Computed values

Crystal; Space group; Case; Theory; Isomer shift against Ir metal (Ir) [mm/s]
La2IrIn8; P4/mmm; 193Ir Mössbauer spectrum; DFT-r2SCAN; -0.76